First-principles data

Task: estimate the r2SCAN+D4 result for PbB4O7 (space group Pmn21).
Answer: enthalpy of formation -2.46 eV per atom
Measurements on it find a formation enthalpy of -2858 kJ/mol (298 K).

Task: estimate the HSE06 result for NaV2O4 (space group C2/c).
Answer: enthalpy of formation -2.49 eV per atom

Q: What does HSE06 give for CoGa3 (space group No. 136)?
A: The net magnetic moment μ is 0.00 μ_B/atom.

Q: What does rVV10 give for potassium lutetium tungstate (KLuW2O8) (space group No. 15)?
A: The enthalpy of formation is -2.74 eV per atom.

Q: What does RPBE give for bismuth selenoiodide (BiSeI) (space group No. 62) (remark: it relaxed far from the starting structure)?
A: The enthalpy of formation is -0.42 eV per atom.
As measured, BiSeI (Pnma) has a formation enthalpy of -27.2 kcal/mol (vapour pressure measurement).

Q: What does RPBE give for As2Mn2Sr (space group No. 164)?
A: The enthalpy of formation is -0.60 eV per atom.

Task: estimate the HLE17 result for As2Br3Cd4 (space group No. 205) (r2SCAN+rVV10 optimized structure).
Answer: computed minimum vertical gap between the valence and conduction bands 1.53 eV

Q: What does G₀W₀@r2SCAN give for TlBiS2 (space group R-3m) (on the r2SCAN+rVV10 structure)?
A: The computed energy band gap is 0.99 eV.
When it is measured, the band gap is 0.4 eV.

Task: estimate the r2SCANh result for lithium tetraborate (Li2B4O7) (space group No. 110) (remark: of the electrons alone, at long wavelengths).
Answer: n 1.57 and birefringence δ 0.0514
In the lab, it shows a refractive index of 1.5892 (single crystal, at 1529.58 nm, in the basal plane, 298 K) and a size of the birefringence of 0.055 (at 1014 nm).

Q: What does HSE06+D3 give for bismuth tantalate (BiTaO4) (space group No. 52)?
A: The low-frequency dielectric constant is 54.6.
As measured, BiTaO4 (phase not stated) has a static permittivity of 43.5 (ceramic, microwave frequency).

Q: What does RPA give for Au2V (space group No. 63) (at the r²SCAN equilibrium geometry)?
A: The enthalpy of formation is -0.04 eV per atom.

Task: estimate the MS2 result for C15 LaRh2 (space group Fd-3m).
Answer: lattice constant a 7.595 angstrom
When it is measured, a = 7.646 Å (C15, X-ray diffraction).